Compound, Symmetry, System, Functional, Remark, Surface energy [J/m2], measured
MgRhSb, F-43m, (110) surface, DFT (r2SCAN), -, 1.03, -
γ-trisilicon tetranitride, "Fd-3m, #227", (311) surface plane, DFT (r2SCAN), -, 2.96, "Si3N4 (phase not stated): mean surface energy = 1.8 J/m² (powder, clean, not oxidised)"
Ta5V intermetallic, "Cmmm, #65", (131) surface plane, DFT-PBEsol, -, 2.58, -
ScHf4TaGe4 (scandium hafnium tantalum germanide), "P4/m, #83", (121) surface plane, DFT (r2SCAN), -, 1.75, -
RbCdScTe3, Cmcm, (011) surface, r²SCAN+rVV10, -, 0.40, -
ZnAl2Se2S2, "C2, #5", (11-1) surface plane, r²SCAN+rVV10, may be polar, 0.72, -
SbAs3Te6, "Cm, #8", (100) surface plane, DFT (r2SCAN), -, 0.07, -
(NO2)TaF6, "Cmmm, #65", (101) surface plane, r²SCAN+rVV10, -, 0.27, -
HfTiN (hafnium titanium nitride), "Cmmm, #65", (310) surface plane, DFT (r2SCAN), -, 2.21, -
HfTi2N3 (hafnium titanium nitride), "Immm, #71", (103) surface plane, DFT (r2SCAN), -, 1.54, -
Lu3NiRhIn4 intermetallic, "P-6, #174", "(10-10) surface plane, another cut, no spin", r²SCAN+rVV10, -, 1.50, -
As2TeS2, "C2/m, #12", (001) surface plane, r²SCAN+rVV10, -, 0.23, -
GaTi3N2 (gallium titanium nitride), "P6_3/mmc, #194", (10-10) surface plane, DFT (r2SCAN), -, 1.69, -
Sc6AsS3, "C2/m, #12", (10-1) surface plane, DFT (r2SCAN), -, 0.78, -
Nb2Co intermetallic, "I4/mcm, #140", "(103) surface plane, no spin", DFT (r2SCAN), -, 2.86, -
BaCdGa4O8 (barium cadmium gallium oxide), "P-31m, #162", (10-11) surface plane, DFT (r2SCAN), -, 1.21, -
germanium disulphide (GeS2), "Fd-3m, #227", (210) surface plane, DFT (r2SCAN), -, 0.15, -
Ba3SbBO3, P63/mmc, (11-28) surface, r²SCAN+rVV10, -, 0.78, -
Gd3InN (gadolinium indium nitride), "Pm-3m, #221", (110) surface plane, DFT (r2SCAN), -, 1.24, -
Rb2PtSb (rubidium platinum antimonide), "Cmcm, #63", (100) surface plane, r²SCAN+rVV10, -, 0.17, -
NdCu2Ge2 (neodymium copper germanide), "I4/mmm, #139", (103) surface plane, DFT (r2SCAN), -, 1.05, -
Sc4N3 (scandium nitride), "R-3m, #166", (01-18) surface plane, DFT (r2SCAN), -, 1.36, -
KNaLaNbO5, "P4/nmm, #129", (001) surface plane, DFT (r2SCAN), may be polar, 1.40, -
CdIn4Sb4S, "I-4, #82", (211) surface plane, r²SCAN+rVV10, -, 0.59, -
ZnMnCl4, P21/c, (100) surface, r²SCAN+U+rVV10, -, 0.30, -
CaScAlSiO6, P21/c, (011) surface, DFT (r2SCAN), -, 1.10, -
HfTiAl, P63/mmc, (10-13) surface, DFT (r2SCAN), -, 2.15, -
Hf2Sb3Te, "Pnnm, #58", (210) surface plane, r²SCAN+rVV10, -, 0.89, -
Sc4Te3, I-43d, (310) surface, DFT (r2SCAN), -, 0.76, -
tricalcium uranate (Ca3UO6), "R-3, #148", (11-20) surface plane, DFT (r2SCAN), -, 1.03, -
In4GeSb2Te, "I-42m, #121", (211) surface plane, r²SCAN+rVV10, -, 0.61, -
ZnSnAsP, "I2_12_12_1, #24", (001) surface plane, r²SCAN+rVV10, may be polar, 1.09, -